compound & symmetry & system & method & remark & aluminum-27 A-tensor principal value closest to zero [MHz] & aluminum-27 A-tensor principal value ranked second by magnitude [MHz] & largest-magnitude principal component of A(²⁷Al) [MHz] \\
\hline
alpha-Al₂O₃ & R3̄c, #167 & Cu interstitial defect (Cuᵢ), charge +2, spin 1/2, about Ci symmetry, nucleus: Al with 6 O at 1.81 to 1.99 Å and 1 Cu at 2.25 Å, 2.25 Å from the atom with the most spin, mean of 2 alike & HSE & the isotropic part lacks core polarization & -3.92 & -6.38 & -6.96 \\